Calculated properties

With r2SCAN, we obtain for the (0001) AlCTa2 MAX phase surface (remark: on the Al side of (0001), next to Al) a r2SCAN final-state (FS) energy of H2O split into neighbouring adsorbates of -1.90 eV.
Calculations on the (100) MgN4Zr3 surface (I4/mmm) with r2SCAN (remark: on (100), O next to Zr, H to N) yield a r2SCAN final-state (FS) energy of H2O split into neighbouring adsorbates of -1.17 eV.
Calculations on the (001) surface of FeNiB (C2) with r2SCAN (remark: on the second side of (001), O next to Fe and Ni, H to B and Fe) yield a r2SCAN final-state (FS) energy of H2O split into neighbouring adsorbates of -0.80 eV.
With r2SCAN, we obtain for the (001) AuNbTa surface (P4/nmm) (remark: on (001), O next to Nb, H to Au and Nb) a r2SCAN final-state (FS) energy of H2O split into neighbouring adsorbates of -0.48 eV.
With r2SCAN, we obtain for the (0001) surface of Hf6C2N5 (R-3m) (remark: on (0001), O next to Hf, H to N) a r2SCAN final-state (FS) energy of H2O split into neighbouring adsorbates of -0.87 eV.
Calculations on the (010) surface of Mn3FeGe2 (Ibam) with r2SCAN (remark: on (010), next to Mn) yield a r2SCAN final-state (FS) energy of H2O split into neighbouring adsorbates of 0.14 eV.
Calculations on the (001) Hf2Os2Pd2Ti surface (I4/mmm) with r2SCAN (remark: on (001), O next to Pd, H to Hf and Pd) yield a r2SCAN final-state (FS) energy of H2O split into neighbouring adsorbates of -0.31 eV.
With r2SCAN, we obtain for the (112) surface of Ru4Zn2SnGe (P4/mmm) (remark: on (112), O next to Ru and Zn, H to Ru) a r2SCAN final-state (FS) energy of H2O split into neighbouring adsorbates of -0.62 eV.